Simulation summary

[r²SCAN+D3(BJ)] C5H5ClIN (P21/m, No. 11), ε = -2.25% along [001], all other strain components zero: hole mass (harmonic mean over directions) = 3.116 m_e
[DFT-HSE06] MoSbBi (C2/m, No. 12): density of states within about 0.2 eV of the Fermi level = 0.365 states/eV per atom